{"formula": "Mo(110) slab with a p(2×1) array of O adatoms in threefold-coordinated hollows (½ monolayer)", "case": "surface Mo atom (bonded to O and 10 Mo, and to N of the adsorbate; 1.1 Å below the adsorbate-free surface's top heavy atom) beside intact adsorbed imidazole, coverage 0.89 per nm²", "xc": "RPBE ΔSCF on r2SCAN+rVV10 geometries", "remark": "its lab check passed, but had no case like this; at best metastable, as a reacted form is lower", "core-level Mo 3d5/2 binding energy (from the Fermi level, calibrated to one measured line) [eV]": 228.08, "core-level Mo 3d5/2 binding-energy shift (relative to the substrate's own line) [eV]": 0.18}
{"formula": "a-InGaO (In:Ga = 1:1)", "case": "In atom (bonded to 6 O; 3.83 Å from the defect) at interstitial H (charge -1; as H on metal; nearest metals In at 1.8 Å, Ga at 2.1 Å, In at 2.3 Å, Ga at 3.3 Å and In at 3.4 Å)", "xc": "r²SCAN", "remark": "such values missed their lab check, which had only other elements; a learned potential made the glass; usually not the lowest form at this charge", "quadrupole coupling C_Q of ¹¹⁵In [MHz]": -261, "field-gradient asymmetry η": 0.56}